Q: What does DFT-r2SCAN give for the Cl dopant at the O site of amorphous Ga-Zn-O with cation ratio Ga:Zn = 1:1 (mean across sites) (remark: a learned potential made the glass; not checked against measurements)?
A: The Fermi level, counted upwards from the conduction band minimum, at which the ion takes two electrons and parts into a neutral O vacancy and a distant ion (charge +1) is 0.31 eV.

Q: What does DFT-HSE06 give for the Cl dopant at the O site of amorphous Ga-Zn-O with cation ratio Ga:Zn = 1:2 (O site originally coordinated by four Zn atoms at 1.90, 1.92, 1.95 and 2.04 Å) (remark: a learned potential made the glass; not checked against measurements; one site in one model; may include the glass's own relaxation; includes a lasting rearrangement of the glass)?
A: The Fermi level, counted upwards from the conduction band minimum, at which the ion takes two electrons and parts into a neutral O vacancy and a distant ion (charge +1) is -0.33 eV.